[r2SCAN meta-GGA] CoHf2In (210) (space group No. 225): surface energy σ = 1.8 J/m²
[r2SCAN meta-GGA] In7La3Ni2 (space group No. 65): theoretical density = 7.42 g/cm3, energy relative to the most stable decomposition products = 21 meV/atom, atomisation energy per atom = 3.69 eV atom⁻¹, electronic DOS g(EF) = 0.57 per eV per atom
[r2SCAN meta-GGA] N2Ti3 (space group No. 167): magnetic moment = 0.0 μ_B/atom
[r2SCAN meta-GGA] KScSiO4 (space group P31c), (11-20) surface: surface energy σ = 1.0 J/m²